{"formula": "Ru2Ni", "sg": "P-62m, #189", "xc": "vdW-DF2", "DOS within ~0.2 eV of EF [states/eV per atom]": 1.362}
{"formula": "PtAl4Si", "sg": "R-3m, #166", "xc": "HSE06", "remark": "doubtful: the k-mesh, or the interpolation on it, may be too coarse", "DOS within ~0.2 eV of EF [states/eV per atom]": 0.237}